First-principles data

## BeHg4Se5 (I-4)
SOGGA results
atomic volume: 25.6 Å³ per atom

## orthorhombic Co₃Fe₃Cu₂ (Cmmm)
PET-OMat-S (machine-learned potential) results
E_form: 0.07 eV/atom

## GaAl4P4Bi (R3m)
DFT-PBEsol results
atomic volume: 22.2 Å³ per atom

## Ca2Ir2In (Immm)
PET-OMAD-S (machine-learned potential) results
atomic volume: 21.6 Å³ per atom

## orthorhombic calcium metaborate (Cccm)
vdW-DF-cx results
remark: doubtful
directional harmonic mean hole mass ⟨1/mh*⟩⁻¹: 2.250 m_0

## Co2SiGe (P21), on the lattice of Ru2SiGe
hybrid DFT (HSE06) results
density of states within about 0.2 eV of the Fermi energy: 0.159 states/eV per atom

## orthorhombic Hf₄CO (Pmm2)
MACE-MPA-0 (machine-learned potential) results
ω_max(Γ) of the simulation cell: 525.9 cm^-1
total energy with respect to the I41md-ordered phase: -0.628 meV atom⁻¹

## Ba3Sc4O9 (R-3), -3% biaxial strain in the (0001) plane
HSE06+BSE results
binding energy Eb of the lowest-energy direct exciton: 0.558 eV
n at 589 nm including e–h interaction: 2.183

## rhombohedral RbGdTe₂ (R3̄m), lattice fixed to that of RbCeTe₂
LDA+U+SOC results
largest on-site spin moment: 6.852 μB
maximum absolute local orbital moment: 0.012 μB

## trigonal BaFePtO₆ (P3̄1c), lattice fixed to that of BaRuPtO₆
DFT (r2SCAN) results
calculated bandgap energy: 0.00 eV

## hexagonal CsSrCO₃F (P6̄m2), -1% equibiaxial strain in (112̄0)
DFT-PBEsol results
atomic volume: 17.0 Å³ per atom

## tetragonal Hf₆Zn₄InPb (I4/mmm)
hybrid DFT (HSE06) results
atomic volume: 19.6 Å³ per atom